First-principles data

PdAlO₂ (palladium aluminum oxide) (space group No. 166) was studied in GGA-PBEsol, where its volume equals 10.3 Å³/atom.

Within r²SCAN, CaMg₂Ag₂ intermetallic (space group No. 139) (biaxial ε∥ = +1%, (100) plane) is found to have a volume of 23.4 Å³/atom.

monoclinic InSe was studied in PET-MAD-S 1.6+D3(BJ) (machine-learned potential), where its volume equals 27.0 Å³/atom.

Within optB88-vdW, Na₂InGaH₄ (sodium indium gallium hydride) (space group No. 38) is found to have a volume of 16.2 Å³/atom.

InGa2PAs2 (space group P3m1) was studied in PET-MAD-S 1.6 (machine-learned potential), where its volume equals 23.8 Å³/atom.

Within MS-PBEl, MgInGa4Se8 (space group F-43m) is found to have a volume of 24.0 Å³/atom.

Within GGA-PBEsol, Zr₃CoNi₂Ga₃ intermetallic (space group No. 189) is found to have a volume of 15.2 Å³/atom.

Te2Se (space group R3m) (+2.4% biaxial strain in the (0001) plane) was studied in PET-OMAD-S+D3(BJ) (machine-learned potential), where its volume equals 27.6 Å³/atom.